DFT results

Within DFT-r2SCAN, Ba1 O6 Pb1 Zr2 in Pmm2 (remark: doubtful: it includes the strain energy of another functional's geometry) is found to have a formation energy per atom of -3.2 eV atom⁻¹.
A two-dimensional structure of Bi1 Sc1 Se2 Te1 was studied in DFT-PBEsol (remark: doubtful), where its electron affinity χ equals 4.1 eV.
When unstrained C (diamond, Fd-3m) is measured, the highest zone-centre phonon is 1332 cm⁻¹ (single crystal, Raman). cubic diamond (C) (ε$_{biax}$ = +3.6% in the (001) plane, all other strains zero) was studied in LCBOP (force field) (remark: without LO-TO splitting), where its highest Γ-point phonon frequency equals 1130 cm-1.
Within DFT-PBE, Mo2 N3 W1 in P$\bar{3}$m1 is found to have an electronic density of states near the Fermi level (within about 0.4 eV) of 0.453 states/eV per atom.